RbNaCdTe2 (No. 8); DFT (PBEsol); volume: 35 Å³ per atom
HfTi2Al2N5 (No. 166); BEEF-vdW; volume: 10 Å³ per atom
InAlAs2 (No. 156), with the lattice vectors of GaAlAs2; r2SCAN0+SOC; calculated band gap: 2.2 eV
Co5Cu4Ge2Sb (No. 156); PET-OMat-S (machine-learned potential); lowest optical phonon at the zone centre (negative if imaginary): 47.18 cm⁻¹
tetragonal CsO2, under biaxial strain of -1.2% in the (001) plane; optB88-vdW (remark: doubtful: the average over energy may be far from the value at the Fermi level itself, and can even change the other way); density of states within about 0.2 eV of the Fermi level: 2.279 states/eV per atom
BaZrPbO5 (C2/c), +0.5% biaxial strain in the (100) plane; r2SCAN meta-GGA; hole mass (harmonic mean over directions): 0.763 m_e; energy relative to the unstrained cell: 0.376 meV/atom; mean in-plane stress, positive in tension: 1.002 GPa
CoPd2PtSe6 (R-3); MACE-MPA-0 (machine-learned potential); energy of formation: -0.2 eV per atom
Cs4CdSc2Cl12 (No. 166); HSE06 hybrid DFT (remark: doubtful); hole mass (harmonic mean over directions): 1.994 m_e
SrCu2SiS4 (No. 112); DFT (PBEsol); volume: 21 Å³ per atom
Ag2CdSnSSe3 (No. 38); DFT (PBEsol); density of states within about 0.4 eV of the Fermi level: 0.308 states/eV per atom
ZnAuSb (No. 186), under biaxial strain of -1.5% in the (0001) plane; HSE06 hybrid DFT; density of states within about 0.2 eV of the Fermi level: 0.325 states/eV per atom
Sr2HgGe (No. 225); r2SCAN meta-GGA; volume: 30 Å³ per atom